Computed values

- Ba1 Bi2 S4 in Cmcm: PET-MAD-S 1.6 (machine-learned potential) bulk modulus 55 GPa
- Mg3 Rh4 Ti1 in P4/mmm: DFT-PBEsol bulk modulus 150 GPa